* monoclinic SnGe₂Si₃N₈ (Pm), +1.2% biaxial strain in the (010) plane: HSE06@PBE calculated band gap E_g 3.51 eV
* monoclinic ordered PdSi₀.₂₅Ge₀.₇₅ (P2₁/m), at 12 GPa: r2SCAN calculated band gap E_g 0.00 eV
* PdTe₂ (palladium ditelluride), 2D form, +2% biaxial strain in its plane: PBEsol calculated band gap E_g 1.21 eV
* cubic AlB₃N₄ (P-43m): GW (G0W0@PBEsol) calculated band gap E_g 5.12 eV
* beta-cristobalite silicon dioxide (Fd-3m): GW (G0W0@PBE) calculated band gap E_g 8.48 eV [experiment: SiO2 (phase not stated): band gap 9.0 eV (300 K)]
* orthorhombic Rb₂Ag₈Te₃Se₃ (Pmm2): optB86b-vdW calculated band gap E_g 0.00 eV
* gamma-TiCu (P4/nmm), +1.5% uniaxial strain along [110]: revTPSS calculated band gap E_g 0.00 eV
* Ga4AlAs5 (Imm2): PBEsol calculated band gap E_g 0.66 eV [experiment: Al0.2Ga0.8As (alloy, F-43m): band gap 1.7 eV (film, host layers of quantum well solar cell)]
* orthorhombic Nb₃WO₈ (Cmmm), at 6 GPa: r2SCAN calculated band gap E_g 0.00 eV
* TaW (P2/m), +1% uniaxial strain along [100], other dimensions held: r2SCAN calculated band gap E_g 0.00 eV
* rhombohedral InGa₂AlSe₆ (R3), -1% uniaxial strain along [0001]: PBEsol calculated band gap E_g 0.00 eV
* Li4TeO5 (P-1), -3% biaxial strain in the (010) plane: PBE0@PBE calculated band gap E_g 5.54 eV